Simulation summary

| crystal | system | theory | remark | harmonic free energy of adsorption at 10 Pa (200 °C) [eV] | harmonic free energy of adsorption at 10 Pa (300 °C) [eV] | harmonic free energy of adsorption at 10 Pa (400 °C) [eV] |
|---|---|---|---|---|---|---|
| Al(CH₃)₂I/Mo(321) | - | RPBE//rev-vdW-DF2 | the same calculation in rev-vdW-DF2 missed its lab check on binding energies; some starts fell apart, so it may be short-lived | -0.29 | 0.01 | 0.31 |
| MoF₆ adsorbed on Si-terminated t-MoSi₂(112) | - | rev-vdW-DF2 | this method missed its lab check on binding energies | -1.36 | -1.14 | -0.92 |
| NH₃/Ru(0001) | - | optB88-vdW//rev-vdW-DF2 | the same calculation in rev-vdW-DF2 missed its lab check on binding energies | -0.04 | 0.18 | 0.39 |
| Al(C2H5)2I adsorbed on Al-terminated γ-TiAl(110) | - | optB88-vdW//rev-vdW-DF2 | the same calculation in rev-vdW-DF2 missed its lab check on binding energies; some starts fell apart, so it may be short-lived | -0.04 | 0.25 | 0.54 |
| HCl/W(110) | - | rev-vdW-DF2 | this method missed its lab check on binding energies | 0.63 | 0.83 | 1.02 |
| SiF₃N(CH₃)₂ on the Si-terminated (111) surface of C54-phase TiSi₂ | - | optB88-vdW//rev-vdW-DF2 | the same calculation in rev-vdW-DF2 missed its lab check on binding energies | 0.67 | 0.92 | 1.18 |
| CH₃C(CH₂)OH(ads) on CoAl(110) with Al/Co termination | - | optB88-vdW//rev-vdW-DF2 | the same calculation in rev-vdW-DF2 missed its lab check on binding energies | -0.08 | 0.22 | 0.50 |
| NHNH/Rh(111) | - | rev-vdW-DF2 | this method missed its lab check on binding energies | -0.74 | -0.48 | -0.23 |
| MoO2I adsorbed on Si-terminated Mo5Si3(110) | - | optB88-vdW//rev-vdW-DF2 | the same calculation in rev-vdW-DF2 missed its lab check on binding energies | -2.88 | -2.56 | -2.25 |
| CH3NCH2 adsorbed on Si-terminated IrSi(011) (axes b < a < c) | - | RPBE//rev-vdW-DF2 | the same calculation in rev-vdW-DF2 missed its lab check on binding energies | 0.48 | 0.74 | 1.01 |
| CH₂NH adsorbed on Si-terminated t-WSi₂(112) | - | RPBE//rev-vdW-DF2 | the same calculation in rev-vdW-DF2 missed its lab check on binding energies | 0.13 | 0.40 | 0.66 |
| Ni(tmeda)Cl2 adsorbed on Ni/Si-terminated NiSi(010) (axes b < a < c) | tmeda: tetramethylethylenediamine | rev-vdW-DF2 | this method missed its lab check on binding energies; some starts fell apart, so it may be short-lived | -1.58 | -1.31 | -1.03 |
| MoF3 adsorbed on Mo/N-terminated β-Mo2N(001) | - | RPBE//rev-vdW-DF2 | the same calculation in rev-vdW-DF2 missed its lab check on binding energies | -1.84 | -1.54 | -1.25 |
| CH3I adsorbed on Co/Si-terminated CoSi2(110) | - | r2SCAN+rVV10//rev-vdW-DF2 | the same calculation in rev-vdW-DF2 missed its lab check on binding energies | 0.24 | 0.46 | 0.68 |
| Al(N(CH3)2)2(EtCp) adsorbed on Al/Ir-terminated IrAl(110) | - | optB88-vdW//rev-vdW-DF2 | the same calculation in rev-vdW-DF2 missed its lab check on binding energies | -1.64 | -1.28 | -0.93 |
| cyclo-CH₂CH₂CH₂CH₂CH₂_ads at the Al/Sc-terminated Al₃Sc(111) surface | - | rev-vdW-DF2 | this method missed its lab check on binding energies | 0.73 | 0.96 | 1.20 |
| HI adsorbed on Al/Ni-terminated NiAl(110) | - | r2SCAN+rVV10//rev-vdW-DF2 | the same calculation in rev-vdW-DF2 missed its lab check on binding energies; some starts fell apart, so it may be short-lived | 0.58 | 0.78 | 0.98 |
| single-atom F adsorbate on the Ir(111) facet | - | optB88-vdW//rev-vdW-DF2 | the same calculation in rev-vdW-DF2 missed its lab check on binding energies | -2.62 | -2.42 | -2.22 |
| chd adsorbed on Ru/Si-terminated CsCl-type RuSi(110) | chd: 1,3-cyclohexadiene | optB88-vdW//rev-vdW-DF2 | the same calculation in rev-vdW-DF2 missed its lab check on binding energies | -0.01 | 0.28 | 0.56 |
| surface-bound Al(CH₃CH(CH₂)CH₃)2Br on Al₃Ta(110) with aluminum termination | - | rev-vdW-DF2 | this method missed its lab check on binding energies; some starts fell apart, so it may be short-lived | -0.24 | 0.06 | 0.36 |
| CH₃CHCO/Co(0001) | - | optB88-vdW//rev-vdW-DF2 | the same calculation in rev-vdW-DF2 missed its lab check on binding energies | -0.22 | 0.06 | 0.34 |